{"compound": "WMo", "space_group": "Fd-3m", "system": "(111) surface, 14.5 Å film", "method": "DFT (LDA)", "work function [eV]": 3.95}
{"compound": "USbSe", "space_group": "P4/nmm, tetragonal", "system": "(100) face, 4.1 Å film", "method": "DFT-PBEsol", "work function [eV]": 4.34}
{"compound": "Al5S8", "space_group": "F-43m, cubic", "system": "(001) face, 4.9 Å film", "method": "DFT-r2SCAN", "work function [eV]": 6.39}
{"compound": "Y3PtAl3Ge2", "space_group": "P-62m, hexagonal", "system": "(10-10) face, 12.0 Å film", "method": "DFT (LDA)", "work function [eV]": 2.82}
{"compound": "NbRh", "space_group": "P4/mmm", "system": "(101) surface, 6.8 Å film", "method": "DFT-PBEsol", "work function [eV]": 4.72}
{"compound": "PdAu2Al6", "space_group": "Immm, orthorhombic", "system": "(001) face, 12.6 Å film", "method": "MS0", "work function [eV]": 4.57}
{"compound": "Pd7In", "space_group": "I4/mmm, tetragonal", "system": "(100) face, 7.8 Å film", "method": "vdW-DF-cx", "work function [eV]": 4.95}
{"compound": "Hf2VS4Te2", "system": "N substituting for S (next to 1 Hf and 2 V) in a sheet, 1 in 12", "method": "DFT-PBEsol", "work function [eV]": 5.26}
{"compound": "SrLaZn2Si2", "space_group": "P-3m1, trigonal", "system": "(11-20) face, 10.5 Å film", "method": "DFT-r2SCAN", "work function [eV]": 3.41}
{"compound": "Sc2TaNbGe2", "space_group": "P-4m2", "system": "(001) surface, 14.7 Å film", "method": "HSEsol", "work function [eV]": 2.59}
{"compound": "CaGa3Al", "space_group": "I4mm, tetragonal", "system": "(100) face, 13.0 Å film", "method": "DFT-PBEsol", "work function [eV]": 3.95}
{"compound": "CaIrO3", "space_group": "R-3, rhombohedral", "system": "(0001) face, 14.5 Å film", "method": "DFT-PBEsol", "work function [eV]": 4.69}
{"compound": "TaTe2", "system": "niobium-for-tantalum substitution (NbTa) in a sheet, 1 in 12", "method": "DFT-PBEsol", "work function [eV]": 4.94}
{"compound": "Y5Te", "space_group": "P4/mmm", "system": "(110) surface, 13.4 Å film", "method": "DFT-HSE06", "work function [eV]": 2.84}
{"compound": "Zr2Ni2In", "space_group": "Cmmm, orthorhombic", "system": "(110) face, 3.8 Å film", "method": "r2SCAN+rVV10", "work function [eV]": 3.65}
{"compound": "Ti5Co6Ni", "space_group": "Immm", "system": "(001) surface, 11.8 Å film", "method": "DFT-PBEsol", "work function [eV]": 4.48}